r²SCAN ΔSCF on r²SCAN+rVV10 geometries gives a C atom (bonded to 3 H and Si; one of 6 alike) of intact adsorbed SiMe3(NHSiMe3) on clean GaAs(110) slab (surface coverage 0.74 nm⁻²) (remark: its lab check passed, but had no case like this) an E<sub>B</sub>(C 1s) (adsorbate-free surface E<sub>vac</sub> = 0, calibrated to one experimental line) of 289.66 eV.

harmonic transition-state theory on RPBE//rev-vdW-DF2 gives the reaction CH3CHCH2* → CH3CHCH* + H* on Si/Ti-terminated Ti5Si3(0001) (remark: the program warned about an electronic state) a base-10 logarithm of the forward reaction rate constant in s⁻¹ at 200 °C of 5.2, a base-10 logarithm of the forward reaction rate constant in s⁻¹ at 300 °C of 6.6, a base-10 logarithm of the forward reaction rate constant in s⁻¹ at 400 °C of 7.5, a base-10 logarithm of the per-site reverse rate constant in s⁻¹ at 300 °C and unit coverages of -2.2 and a reactive sticking coefficient at 300 °C (log10) of -3.6.